First-principles data

At the r2SCAN level, aluminum incorporated on the titanium sublattice adjacent to magnesium incorporated on the titanium sublattice in tetragonal TiSrO3 (charge -1, atom: O with 1 O at 1.54 Å, 1 Al at 1.87 Å and 2 Sr at 2.45 to 2.46 Å, 1.9 Å from the defect) shows a ground-state q_Bader(O) of -0.84 e and a shift in the QTAIM atomic charge of O from its value in the defect-free crystal of 0.47 e. At the r²SCAN on r²SCAN+rVV10 geometries level, a surface O atom (bonded to 2 Si, and to Al of the adsorbate; 0.6 Å below the adsorbate-free surface's top heavy atom) beside intact adsorbed AlCl3 on a-SiO2 with F coverage of 4.1 nm⁻² (coverage 0.69 per nm²) (remark: one small patch, and a learned potential made the glass; the surface is metastable, as it has a lower form) shows a ground-state partial charge on O from Bader analysis of -1.66 e and a final-state Bader charge of O, including the core-hole charge of -0.97 e. At the r2SCAN level, an added O atom (bonded to 6 Ti at 2.15 to 2.48 Å; 4.4 Å into the electrode from the electrode's outer plane) at O on N's site (4.4 Å into the electrode from the electrode's outer plane) in a stack of metal-insulator-metal stack of monoclinic (010) HfO2 with (001) TiN electrodes and an additional oxygen dose of 7.5 × 10¹⁴ atoms/cm² (remark: one small model of the interface) shows a Bader partial charge q of oxygen (ground state) of -1.42 e. At the r2SCAN level, germanium incorporated on the yttrium sublattice adjacent to nitrogen incorporated on the oxygen sublattice in cubic Y2O3 in Ia-3 (charge -2, on the Y site with 6 O at 2.28 Å) shows a Bader charge of one O atom 2.4 Å from the defect center of -1.43 e, a Bader charge of one O atom 2.5 Å from the defect center of -1.42 e, a Bader charge of one Y atom 2.6 Å from the defect center of 2.16 e, a Bader charge of one Y atom 2.7 Å from the defect center of 2.17 e, a Bader charge of one Y atom 3.0 Å from the defect center of 2.17 e and a Bader charge of one O atom 3.1 Å from the defect center of -1.43 e. According to r2SCAN, lutetium incorporated on the hafnium sublattice adjacent to a copper interstitial defect in monoclinic HfO2 in P2_1/c (charge -2, atom: O with 1 Cu at 2.07 Å, 2 Hf at 2.08 to 2.10 Å, 1 Lu at 2.20 Å and 1 O at 2.52 Å, 2.1 Å from the defect) has a ground-state q_Bader(O) of -1.29 e and a shift in the QTAIM atomic charge of O from its value in the defect-free crystal of 0.01 e. At the r²SCAN on r²SCAN+rVV10 geometries level, a surface O atom (bonded to H and 2 Al; donating an H bond to O; level with the adsorbate-free surface's top heavy atom) beside reacted acetic acid (split into C2H3O2 (on Al) and H (on O)) on bare a-Al2O3 (coverage 0.90 per nm²) (remark: one small patch, and a learned potential made the glass; other products may be lower) shows a ground-state partial charge on O from Bader analysis of -1.54 e and a final-state Bader charge of O, including the core-hole charge of -0.90 e. At the r²SCAN on r²SCAN+rVV10 geometries level, a surface O atom (bonded to H and 2 Zn; 0.1 Å above the adsorbate-free surface's top heavy atom; one of 2 alike) beside the adsorbed product of the step O-H* + Hf(NMe2)4 → O-Hf(NMe2)3* + HNMe2 on hydroxyl-terminated wurtzite ZnO(0001) with bridging OH at a surface density of 5.6 nm⁻² (coverage 0.92 per nm²) (remark: the slab has an unscreened polarization field; the product may have lower forms) shows a ground-state partial charge on O from Bader analysis of -1.26 e, a final-state Bader charge of O, including the core-hole charge of -0.80 e and a max–min spread in initial-state O 1s chemical shifts among like atoms of 0.13 eV. According to r²SCAN on r²SCAN+rVV10 geometries, an O atom (bonded to O, and to 2 Ga of the surface) of intact adsorbed O3 on clean GaAs(110) (coverage 0.74 per nm²) (remark: at best metastable, as a reacted form is lower; a bond of the surface opens; less sure, as electrons probably drifted into a level that the hole pulls down) has a final-state Bader charge of O, including the core-hole charge of -0.53 e and a Bader electron gain ΔN of the adsorbate in response to core ionization (overestimates the transferred charge) of 0.62.